Simulation summary

Compound, Symmetry, System, Functional, Result
Ti2AuC, R-3m, -, r2SCAN meta-GGA, states at Fermi level with spin-orbit coupling 0.78 per eV per atom
Pt3Cu2Ga, #65, -, r2SCAN meta-GGA, calculated band gap with spin-orbit coupling 0.00 eV
Hf2Pd2GaSb, #122, -, r2SCAN meta-GGA, bulk modulus 137 GPa
Y6PdSi2, #189, -, r2SCAN meta-GGA, volume 26 Å³/atom
La5Pt2, #15, -, r2SCAN meta-GGA, "electrons per atom (filled shells, La 5d) 2.2; band centre from the Fermi level (filled shells, La 5d) -1.61 eV; electrons per atom (filled shells, La 4f) 0.1; band centre from the Fermi level (filled shells, La 4f) -1.86 eV; electrons per atom (filled shells, Pt 5d) 8.8; band centre from the Fermi level (filled shells, Pt 5d) -3.67 eV"
Sr2NiZn6Ga, R-3m, -, r2SCAN meta-GGA, permittivity at 633 nm (ε1) -3.4; permittivity at 633 nm (ε2) 18
ScAsSe, #139, -, r2SCAN meta-GGA, shear modulus 53.2 GPa; Young's modulus 133 GPa; Poisson ratio 0.25; density 5.59 g/cm³; hydrostatic bulk modulus 89.4 GPa; universal anisotropy index 0.55
Ta3VW2, #123, -, r2SCAN meta-GGA, plasma frequency 4.73 eV; rms Fermi velocity 3.87 ×10⁵ m/s; resistivity times mean free path 9.83 ×10⁻¹⁶ Ω m²; lowest plasma frequency 3.60 eV; highest plasma frequency 5.20 eV; resistivity times mean free path along best axis 7.99 ×10⁻¹⁶ Ω m²
Y6CuAg5, Immm, -, r2SCAN meta-GGA, width of hyperbolic range 0.00 eV; mean interband ε2 from 800 to 2500 nm 28
Mg8IrAg2, #71, -, r2SCAN meta-GGA, resistivity times mean free path along worst axis 24.6 ×10⁻¹⁶ Ω m²
C12H20OS4, #2, -, r2SCAN+rVV10, field gradient Vzz (O) 15.9 ×10²¹ V/m²; field gradient's asymmetry (O) 0.43; quadrupole coupling size (O) 9.86 MHz; highest NQR line (O) 2.86 MHz
Cu2NiSn3S8, #166, -, r2SCAN meta-GGA, elastic constant (C11) 152 GPa; elastic constant (C12) 55.8 GPa; elastic constant (C13) 45.6 GPa; elastic constant (C33) 145 GPa; elastic constant (C44) 34.7 GPa; elastic constant (C14) 12.2 GPa
Cs2KTbF6, #87, -, r2SCAN meta-GGA, volume 21 Å³/atom
TaWMo6, #123, -, r2SCAN meta-GGA, colour CIELAB (L*) 81; colour CIELAB (a*) 1; colour CIELAB (b*) -1; colour CIELAB (C*) 2
Sr2PtZn, #38, -, r2SCAN meta-GGA, interband ε2 (0.5 eV) 36; interband ε2 (0.75 eV) 36; interband ε2 (1 eV) 22; interband ε2 (1.25 eV) 18; interband ε2 (1.5 eV) 14; interband ε2 (2 eV) 12
CsK2AsS4, #121, -, r2SCAN+rVV10, mean electron mass 0.96 m_e
ScIr2Ga4, #166, -, r2SCAN meta-GGA, states at the Fermi level per eV per atom of its element (Sc 3d) 0.64; states at the Fermi level per eV per atom of its element (Ir 5d) 0.41; states at the Fermi level per eV per atom of its element (Ga 4s) 0.054; states at the Fermi level per eV per atom of its element (Ga 4p) 0.28
ordered ZrIn0.8Al0.2, #123, -, r2SCAN meta-GGA, absorption of a small sphere in water (400 to 700 nm) 14 μm²/μm³; absorption of a small sphere in water (700 to 1350 nm) 6.7 μm²/μm³
Cs3SrMn2Br9, P-3m1, -, r2SCAN+U+rVV10, net moment 0.0 μB/atom
K2Er4Cu4S9, #12, -, r2SCAN meta-GGA, electron mass (along b) 0.29 m_e; electron mass (along a) 1.0 m_e
Mg4In2Bi, #122, -, r2SCAN meta-GGA, absorption of a small sphere in water (400 to 700 nm) 11 μm²/μm³; absorption of a small sphere in water (700 to 1350 nm) 2.5 μm²/μm³
NiSnTaO6, #102, -, r2SCAN+U, Curie temperature 71 K; mean field temperature 98 K; Curie Weiss temperature 98 K; magnon bandwidth 96 meV; spin wave stiffness 222 meV Å²; exchange stiffness 0.88 pJ/m
ordered Mg0.5Zn0.5VO3, #8, -, r2SCAN+U, quadrupole coupling size (Zn) 28.1 MHz; highest NQR line (Zn) 8.03 MHz
Fr2LiGdAt6, #225, 155Gd Mössbauer spectrum, r2SCAN+rVV10, isomer shift against a source in SmPd3 (Gd) 0.54 mm/s; quadrupole coupling (Gd) 0.00 mm/s